Computed values

RPBE//rev-vdW-DF2 run on adsorbed SiO on Mo(321) (remark: the same calculation in rev-vdW-DF2 missed its lab check on binding energies) finished: Gibbs adsorption energy within the harmonic approximation at 200 °C and 10 Pa = -2.64 eV, Gibbs adsorption energy within the harmonic approximation at 300 °C and 10 Pa = -2.39 eV, Gibbs adsorption energy within the harmonic approximation at 400 °C and 10 Pa = -2.14 eV